r2SCAN meta-GGA predicts that Pd4Te (P-421c) has a formation energy per atom of -0.20 eV/atom. r2SCAN meta-GGA gives Mg3Sc4Se8 (C2/m) a formation energy per atom of -1.71 eV/atom. r2SCAN meta-GGA predicts that Sc5Ga2Te2 (Cmce) has a formation energy per atom of -0.99 eV/atom. r2SCAN meta-GGA predicts that Au3LiSn4 (P63mc) has a formation energy per atom of -0.25 eV/atom. r2SCAN+rVV10 gives PbTcI6 (C2/m) a formation energy per atom of -0.34 eV/atom. r2SCAN meta-GGA gives La6Ag3N2 (I4/mmm) a formation energy per atom of -0.64 eV/atom. r2SCAN+U predicts that CuEuO7P2 (P-1) has a formation energy per atom of -2.55 eV/atom. r2SCAN+rVV10 predicts that As2Cs2S6Sn (P-3m1) has a formation energy per atom of -0.77 eV/atom.